Compound; Case; Method; Remark; Result
(-221) twin boundary in monoclinic HfO2; -; r2SCAN meta-GGA; "not checked against measurements; may depend on the cell's size"; "grain boundary energy 1.256 J/m²; excess volume per area 0.42 Å"
fcc Cu [110]-tilt asymmetric GB (-1 1 0)/(0 0 -1) (90.0°); -; DFT (PBEsol); not checked against measurements; grain boundary energy 0.71 J/m²
Σ17 (334)[1-10] symmetric tilt grain boundary in CsCl-type IrAl; -; r2SCAN meta-GGA; not checked against measurements; "grain boundary energy 1.595 J/m²; excess volume per area 0.48 Å"
asymmetric 35.4° grain boundary (1 -4 1)/(-11 -4 5) (Σ27) in CsCl-type RuAl; -; DFT (PBEsol); not checked against measurements; grain boundary energy 1.78 J/m²
Σ5 (740)/(810)[001] asymmetric tilt grain boundary in diamond-cubic Si; -; HSE06 hybrid DFT; not checked against measurements; grain boundary energy 0.421 J/m²
(-1 -5 7)/(1 -7 5) asymmetric boundary (θ = 30°) in the C54 phase of TiSi2; with a the shortest axis and c the longest; DFT (PBEsol); not checked against measurements; grain boundary energy 1.52 J/m²
the Σ51 (117)[1-10] symmetric tilt grain boundary in bcc W; -; DFT (PBEsol); the same calculation in r2SCAN missed its lab check; grain boundary energy 2.597 J/m²
the Σ67 (337)[1-10] symmetric tilt grain boundary in fcc Ir; -; r2SCAN meta-GGA; this method missed its lab check; "grain boundary energy 1.389 J/m²; excess volume per area 0.25 Å"